DFT results

Zn2Cd2MgO5 (F222, No. 22) / SG4 / computed band gap E_g 0.36 eV
Co2BaSi (P6_3/mmc, No. 194) / GGA-PBEsol / computed band gap E_g 0.00 eV
SbInO3 (Pnma), +1.2% shear strain between [010] and [001] / GGA-PBEsol / computed band gap E_g 1.68 eV
PbS (P63mc), -1% biaxial strain in the (0001) plane / HSE / computed band gap E_g 0.86 eV; vs experiment: unstrained PbS (Fm-3m): band gap 0.42 eV (300 K)